Simulation summary

With r2SCAN+rVV10, we obtain for the reaction O-H* + Hf(NEtMe)4 → O-Hf(NEtMe)3* + HNEtMe (Hf(NEtMe)4 = tetrakis(ethylmethylamido)hafnium) on amorphous SiO$_{2}$ with a methylated surface, used as a model of SiOCH, having 2.8 Si-CH$_{3}$ and 1.4 OH per square nanometer (1.45 nm² cell) (remark: one patch of a glass that a learned potential made; the slab may have a lower form) a r(Hf–O) for the bond formed, product structure of 1.99 Å.
Calculations on the reaction OH* + Hacac → acac* + H2O (Hacac = acetylacetone (enol)) on a-HfO$_{2}$ with a surface OH coverage of 6.7 per nm² (1.19 nm² cell) with r2SCAN+rVV10 (remark: one patch of a glass that a learned potential made) yield a r(Hf–O) for the bond formed, product structure of 2.19 Å.